Calculated properties

thortveitite-type indium germanate, point defect B_Ge, 1 in 6; r²SCAN+D3(BJ)-ATM; substitution energy 0.93 eV
PdNi7 in Fm-3m, neutral Ni-on-Pd antisite, 32-atom cell; HSE12s (remark: doubtful: the run may have ended in a false, metastable or unconverged electronic or spin state); density of states within about 0.4 eV of the Fermi level 0.257 states/eV per atom; spin polarisation near the Fermi level -24.85 %; net spin moment of the cell 30.14 μB; largest spin moment on one atom 1.241 μB
CoPtNiSi3 in R3m; LDA; density of states within about 0.4 eV of the Fermi level 0.483 states/eV per atom
Ni5Cu3In4 in P3m1, point defect Sn_In (next to 3 Cu, 3 In and 8 Ni), 1 in 12; r2SCAN; substitution energy 0.04 eV
NbRhAu in I4mm, (110) surface, 7.1 Å film; HISS; density of states within about 0.2 eV of the Fermi level 0.500 states/eV per atom
molybdenum ditelluride (MoTe2) in P6_3mc, free-standing 2D crystal, 1 layer; HSE06; ionization potential 5.22 eV [experimental value: MoTe2 (P63/mmc): ionisation energy = 4.9 eV ((0001) face, photoemission)]
Mg4CuO5(110) in I4/mmm, 4.2 Å film; HSE06; electron affinity 3.26 eV
YbIr in Pm-3m, (110) surface, 9.3 Å film; N12 (remark: doubtful: this method may have relaxed the cell to another structure than the given one); density of states within about 0.2 eV of the Fermi level 1.185 states/eV per atom
BaPdGeSi2 in I4mm, (100) surface, 4.4 Å film; LDA; work function 3.76 eV
Cu3Au-type PtNi3(111), 6.2 Å film; PBEsol; mean distance to the nearest neighbour 2.503 Å; distance between the film's outermost nuclei 4.152 Å; shortest distance between two atoms 2.486 Å
NbPdSi in Pnma, (010) surface, 9.4 Å film; rMS-RPBEl; work function 4.23 eV
Ca3Au6Si5Ge in Fmm2; PBEsol; density 8.862 g/cm³; mean distance to the nearest neighbour 2.594 Å; lattice constant a 6.148 Å; lattice constant b 18.35 Å; lattice constant c 10.06 Å; mean distance from Ge to its 5 nearest neighbours 2.580 Å
Zr3Pd2Zn7 in C2/m; HSE06; density of states within about 0.4 eV of the Fermi level 0.691 states/eV per atom
NiFe(100) in P4/nmm, 3.7 Å film; r2SCAN; work function 3.95 eV
trirutile MgBi2O6, point defect Au_Mg, 1 in 4; r2SCAN (remark: doubtful); net spin moment of the cell 1.036 μB
Y2CN2O2 in P-3m1; PBEsol; volume 13.7 Å³ per atom